Formula, System, Method, Remark, Result
amorphous gallium zinc oxide with an atomic Ga:Zn ratio of 2:1, "Ga atom (bonded to 4 O; 3.72 Å from the defect) at an O vacancy (charge +2; the missing O was bonded to 2 Ga and 1 Zn; nearest metals Ga at 1.9 Å, Ga at 2.0 Å, Zn at 2.0 Å, Zn at 3.2 Å and Ga at 3.3 Å)", r2SCAN, "such values missed their lab check; a learned potential made the glass; includes a lasting rearrangement of the glass; the sign means little, as η is near 1", ⁷¹Ga quadrupole coupling constant (C_Q) 12.6 MHz; quadrupolar asymmetry 0.90
amorphous InGaZnO4 (cooled at 3 K/ps), "Ga atom (bonded to 4 O; 3.78 Å from the defect) at an O vacancy holding one H (charge -1; as H on metal; the missing O was bonded to 1 In, 1 Ga and 1 Zn; nearest metals Ga at 1.6 Å, In at 1.9 Å, Zn at 1.9 Å, Ga at 3.2 Å and In at 3.5 Å)", LAK on r2SCAN geometries, "such values missed their lab check; a learned potential made the glass; metals trap two of the electrons, and in HSE06 such forms are almost never as stable as charge +1; includes a lasting rearrangement of the glass", ⁷¹Ga quadrupole coupling constant (C_Q) 24.6 MHz
amorphous indium gallium oxide with an atomic In:Ga ratio of 1:2, "Ga atom (bonded to 5 O; to 4 O without the defect; 2.47 Å from the defect) at interstitial H (charge -1; as a hydroxyl; nearest metals Ga at 2.5 Å, In at 2.7 Å, Ga at 3.1 Å, In at 3.2 Å and Ga at 3.2 Å)", HSE06 on r2SCAN geometries, "such values missed their lab check; a learned potential made the glass; the structure isn't a minimum in HSE06; metals trap two of the electrons, and in HSE06 such forms are almost never as stable as charge +1; includes a lasting rearrangement of the glass", ⁷¹Ga quadrupole coupling constant (C_Q) 14.2 MHz
amorphous gallium zinc oxide with an atomic Ga:Zn ratio of 5:1, "Ga atom (bonded to 4 O; to 5 O without the defect; 3.63 Å from the defect) at an O vacancy holding one H (charge +1; as H on metal; the missing O was bonded to 3 Ga and 1 Zn; nearest metals Ga at 1.7 Å, Ga at 2.1 Å, Ga at 2.3 Å, Zn at 2.8 Å and Ga at 3.5 Å)", r2SCAN, such values missed their lab check; a learned potential made the glass, ⁷¹Ga quadrupole coupling constant (C_Q) -23.7 MHz; quadrupolar asymmetry 0.23
amorphous gallium zinc oxide with an atomic Ga:Zn ratio of 1:1, "Ga atom (bonded to 4 O at 1.80 to 1.89 Å), melt-quench model no. 8, without defects", LAK on r2SCAN geometries, such values missed their lab check; a learned potential made the glass, ⁷¹Ga quadrupole coupling constant (C_Q) -16.8 MHz
amorphous Ga2O3, "Ga atom (bonded to 5 O; 3.03 Å from the defect) at interstitial H (charge +1; as a hydroxyl; nearest metals Ga at 2.4 Å, Ga at 2.5 Å, Ga at 2.8 Å, Ga at 3.0 Å and Ga at 3.1 Å)", HSE06 on r2SCAN geometries, such values missed their lab check; a learned potential made the glass; includes a lasting rearrangement of the glass, ⁷¹Ga quadrupole coupling constant (C_Q) -19.1 MHz
amorphous InGaZnO_x (In/Ga/Zn molar ratio 1/3/6), "Ga atom (bonded to 4 O at 1.82 to 1.86 Å), melt-quench model no. 6, without defects", r2SCAN with semicore states, such values missed their lab check; a learned potential made the glass, ⁷¹Ga quadrupole coupling constant (C_Q) 15.4 MHz
amorphous In-Ga-Zn oxide (In:Ga:Zn = 1:4:1), "Ga atom (bonded to 4 O at 1.81 to 1.87 Å) (the 2nd highest in coupling of 3 such), defect-free, quenched sample 6", r2SCAN with semicore states, "such values missed their lab check; a learned potential made the glass; the sign means little, as η is near 1", ⁷¹Ga quadrupole coupling constant (C_Q) -12.2 MHz
amorphous indium gallium oxide with an atomic In:Ga ratio of 2:1, "Ga atom (bonded to 5 O; 2.46 Å from the defect) at an O vacancy holding one H (charge +1; as H on metal; the missing O was bonded to 2 In and 2 Ga; nearest metals Ga at 2.0 Å, In at 2.0 Å, In at 2.2 Å, Ga at 2.5 Å and Ga at 3.7 Å)", LAK on r2SCAN geometries, such values missed their lab check; a learned potential made the glass, ⁷¹Ga quadrupole coupling constant (C_Q) 18.8 MHz
amorphous InGaZnO_x (In/Ga/Zn molar ratio 3/2/1), "Ga atom (bonded to 4 O; 3.34 Å from the defect) at interstitial H (charge -1; as H on metal; nearest metals In at 1.8 Å, In at 1.9 Å, In at 2.7 Å, In at 3.0 Å and Zn at 3.2 Å)", r2SCAN, such values missed their lab check; a learned potential made the glass; usually not the lowest form at this charge, ⁷¹Ga quadrupole coupling constant (C_Q) 18.3 MHz; quadrupolar asymmetry 0.23
amorphous indium gallium oxide with an atomic In:Ga ratio of 1:5, "Ga atom (bonded to 4 O; 3.97 Å from the defect) at an O vacancy (charge +2; the missing O was bonded to 3 Ga; nearest metals Ga at 1.4 Å, Ga at 2.2 Å, Ga at 2.4 Å, Ga at 3.4 Å and Ga at 3.5 Å)", r2SCAN, "such values missed their lab check; a learned potential made the glass; the structure isn't a minimum in HSE06; includes a lasting rearrangement of the glass; the sign means little, as η is near 1", ⁷¹Ga quadrupole coupling constant (C_Q) -15.8 MHz; quadrupolar asymmetry 0.92
amorphous InGaZnO_x (In/Ga/Zn molar ratio 1/2/1), "Ga atom (bonded to 4 O at 1.83 to 1.87 Å), melt-quench model no. 8, without defects", r2SCAN with semicore states, such values missed their lab check; a learned potential made the glass, ⁷¹Ga quadrupole coupling constant (C_Q) 13.3 MHz
amorphous InGaZnO_x (In/Ga/Zn molar ratio 1/1/4), "Ga atom (with a share of the trapped electrons; neighbours O at 1.91, 1.91 and 1.93 Å; nearest metal Zn at 2.56 Å; 1.54 Å from the defect) at an O vacancy (charge 0; the missing O was bonded to 1 Ga and 2 Zn; nearest metals Ga at 1.5 Å, Zn at 1.7 Å, Zn at 2.2 Å, Zn at 3.1 Å and Zn at 3.2 Å)", HSE06 on r2SCAN geometries, such values missed their lab check; a learned potential made the glass, ⁷¹Ga quadrupole coupling constant (C_Q) -18.8 MHz; quadrupolar asymmetry 0.45
amorphous InGaZnO_x (In/Ga/Zn molar ratio 5/1/6), "Ga atom (with a share of the trapped electrons; neighbours O at 1.91, 1.93 and 1.98 Å; nearest metal Zn at 2.42 Å; 1.71 Å from the defect) at an O vacancy with one H 2.0 Å away (charge -1; as H on metal; the missing O was bonded to 1 In, 1 Ga and 1 Zn; the metals nearest to the vacant site are Zn at 1.6 Å, Ga at 1.7 Å, In at 2.3 Å, Zn at 3.4 Å and In at 3.4 Å)", HSE06 on r2SCAN geometries, "such values missed their lab check; a learned potential made the glass; it may ionize in a larger cell; metals trap two of the electrons, and in HSE06 such forms are almost never as stable as charge +1", ⁷¹Ga quadrupole coupling constant (C_Q) -24.0 MHz; quadrupolar asymmetry 0.74
amorphous InGaZnO_x (In/Ga/Zn molar ratio 2/3/1), "Ga atom (bonded to 4 O; 3.35 Å from the defect) at interstitial H (charge -1; as H on metal; nearest metals Ga at 1.6 Å, In at 1.9 Å, Ga at 2.9 Å, In at 3.3 Å and Ga at 3.4 Å)", HSE06 on r2SCAN geometries, such values missed their lab check; a learned potential made the glass; usually not the lowest form at this charge; includes a lasting rearrangement of the glass, ⁷¹Ga quadrupole coupling constant (C_Q) 31.4 MHz
amorphous InGaZnO_x (In/Ga/Zn molar ratio 1/3/2), "Ga atom (bonded to 4 O; 3.44 Å from the defect) at an O vacancy (charge +2; the missing O was bonded to 2 Ga and 1 Zn; nearest metals Ga at 2.0 Å, Zn at 2.2 Å, Ga at 2.2 Å, Ga at 2.9 Å and Ga at 2.9 Å)", HSE06 on r2SCAN geometries, such values missed their lab check; a learned potential made the glass, ⁷¹Ga quadrupole coupling constant (C_Q) 14.4 MHz